Simulation summary

Compound & Symmetry & Case & Functional & Remark & γ$_{surf}$ [J m-2] \\
\hline
CaPtGa$_{2}$(010) & Cmcm & 5.0 Å thick & HSE & doubtful: it includes the strain energy of another functional's geometry & 0.96 \\
ZnInAsTe(11$\bar{2}$0) & R3m & 10.7 Å thick & HSE & - & 0.41 \\
Ag$_{4}$Zn$_{5}$(100) & I4/mmm & 8.2 Å thick & DFT-LDA & doubtful: it includes the strain energy of another functional's geometry & 1.65 \\
ScIn$_{2}$AlN$_{4}$(100) & I$\bar{4}$ & 9.6 Å thick & GGA-PBEsol & - & 2.82 \\